Simulation summary

Calculations on a neutral vanadium antisite on the Au site in V4AuSiC2 (P-6m2) (32-atom supercell, referenced to the pure elements) with MACE-MPA-0 (machine-learned potential) yield an E_f of 0.23 eV.